Simulation summary

* pristine NiAl (110) facet, Zr atom (bonded to 4 N, and to Ni of the surface) of intact adsorbed Zr(NMe2)4, surface coverage 1.08 nm⁻²: r2SCAN ΔSCF on r2SCAN+rVV10 geometries (remark: not checked against measurements; less sure for a transition metal in a compound) core-level Zr 3d5/2 binding-energy shift (relative to Zr bonded to 4 N in gaseous Zr(NMe2)4, after adding the adsorbate-free surface's work function) -0.07 eV, initial-state part of the Zr 3d5/2 shift (relative to Zr bonded to 4 N in gaseous Zr(NMe2)4, after adding the adsorbate-free surface's work function) 2.24 eV, final-state (screening) part of the Zr 3d5/2 shift (relative to Zr bonded to 4 N in gaseous Zr(NMe2)4, after adding the adsorbate-free surface's work function) -2.31 eV
* gaseous In(dmae), name: (2-dimethylaminoethoxo)indium: binary-encounter-Bethe (BEB) theory on Hartree-Fock orbitals with an ωB97M-V threshold (remark: not checked against measurements) electron-impact ionization rate coefficient (Maxwellian electrons, kT = 2 eV) 7.8e-16 m³/s, electron-impact ionization rate coefficient (Maxwellian electrons, kT = 3 eV) 4.7e-15 m³/s, electron-impact ionization rate coefficient (Maxwellian electrons, kT = 5 eV) 2.5e-14 m³/s, electron-impact ionization rate coefficient (Maxwellian electrons, kT = 10 eV) 1.2e-13 m³/s
* reaction NH* → H* + N* on Ni/Si-terminated NiSi(010) (axes b < a < c): RPBE//rev-vdW-DF2 (remark: not checked against measurements) reaction energy (each species adsorbed separately) 0.25 eV
* zinc-blende AlAs (F-43m), vacancy of As, in its lowest form at each charge: hybrid DFT (HSE06) (remark: not checked against measurements) lowest principal value of the elastic dipole (positive if it expands the crystal) (charge -1, Fermi level at the valence band top) -16.7 eV, middle principal value of the elastic dipole (positive if it expands the crystal) (charge -1, Fermi level at the valence band top) -16.7 eV, highest principal value of the elastic dipole (positive if it expands the crystal) (charge -1, Fermi level at the valence band top) -2.5 eV